First-principles data

compound & space group & case & functional & cleavage energy [J/m2] \\
\hline
S1 Se1 Zr1 & #156 & two-dimensional (2D) nanosheet, 1-layer slab & PET-MAD-S 1.6+D3(BJ) (machine-learned potential) & 0.3 \\
Br1 P1 Zn2 & #160 & two-dimensional (2D) nanosheet, 4L & PET-OMAD-S+D3(BJ) (machine-learned potential) & 0.5 \\